First-principles data

With r2SCAN+rVV10, we obtain for Fm-3m SrF2(110) on Pm-3m FeCo(110) (remark: an idealized interface; this method failed its lab check) an inverse interface capacitance with relaxed ions of -2.9 m²/F and an added equivalent oxide thickness with relaxed ions of -1.0 Å. Calculations on the Co (0001)/rock salt-structured LiF (001) interface with r2SCAN+rVV10 with HSE06 band edges yield an electron barrier of 6.54 eV. With r2SCAN+rVV10, we obtain for cubic LaMg (100)/hexagonal BN (0001) (remark: this method failed a lab check: work of separation) a work of separation of 0.49 J/m². With r2SCAN+rVV10, we obtain for tetragonal TaP (001)/rhombohedral ZnSnF₆ (011̄2) a shortest distance across of 1.91 Å and an interface dipole of -1.91 eV. Calculations on hexagonal Zn (0001)/trigonal ZrSe₂ (0001) with r2SCAN+rVV10 (remark: this method failed a lab check: work of separation) yield a work of separation of 0.57 J/m². Calculations on Mg substituting for Ga or In at the In₀.₂₅Ga₀.₇₅N/GaN(0001) interface (2.85×10¹⁴ cm⁻²) with DFT-HSE06 yield an energy relative to the main interface site (in place of Ga, in the interior of GaN) of 0.08 eV, an energy relative to the main interface site (in place of Ga, in the first atomic layer of GaN) of -0.01 eV, an energy relative to the main interface site (in place of In, in the second atomic layer of In0.25Ga0.75N) of 0.00 eV and an energy relative to the main interface site (in place of In, in the interior of In0.25Ga0.75N) of 0.01 eV. With r2SCAN+rVV10, we obtain for cubic HfO₂ (110) (distorted by relaxation)/cubic TiN (100) (remark: it rests on a soft mode; an idealized interface; this method failed its lab check) an inverse interface capacitance with relaxed ions of 2.1 m²/F and an added equivalent oxide thickness with relaxed ions of 0.7 Å. With DFT-r2SCAN, we obtain for Ga in place of Si at the interface of SiO2 on Si(001), graded model (1.69×10¹⁴ per cm²) (remark: energies inside the insulator are largely the cost of charging the slab; an idealized interface; this method failed its lab check) an energy relative to the main interface site (in place of Si, in the interior of SiO2) of 4.78 eV.